We ran PBE+D3 on Ga2AlP3 (P63mc) (remark: doubtful: it includes the strain energy of another functional's geometry) and found that its energy relative to the P3m1 order with 33% unlike pairs is 0.084 meV/atom.

We ran GGA-PBEsol on trigonal MgZn2O3 (P3m1, no. 156) (P3m1-ordered, unlike-pair fraction 17%) (remark: doubtful: it includes the strain energy of another functional's geometry) and found that its energy relative to the P3m1 order with 33% unlike pairs is 2.488 meV/atom.

We ran bond-order (force field) on hexagonal Cd3Se2Te (P63mc, no. 186) and found that its energy relative to the P3m1 order with 33% unlike pairs is 0.003 meV/atom.

When trigonal ordered Ga0.5Al0.5N (P3m1, no. 156) (P3m1-ordered, unlike-pair fraction 17%) is calculated with PET-OMat-S (machine-learned potential), the energy relative to the P3m1 order with 33% unlike pairs is -0.425 meV/atom.

We ran GGA-PBEsol on CuPt-ordered GaP0.5As0.5 (R3m, no. 160) and found that its energy relative to the P3m1 order with 33% unlike pairs is 0.067 meV/atom.

We ran GGA-PBE on Cd2ZnTe3 (P63mc) and found that its energy relative to the P3m1 order with 33% unlike pairs is 0.040 meV/atom.

We ran SCAN on trigonal InGaAlP3 (P3m1, no. 156) (P3m1-ordered, unlike-pair fraction 17%) (remark: doubtful: it includes the strain energy of another functional's geometry) and found that its energy relative to the P3m1 order with 33% unlike pairs is -0.616 meV/atom.

When YLuO3 (P3m1) (P3m1 order with 50% unlike pairs) is calculated with MACE-MPA-0 (machine-learned potential), the energy relative to the P3m1 order with 33% unlike pairs is -2.173 meV/atom.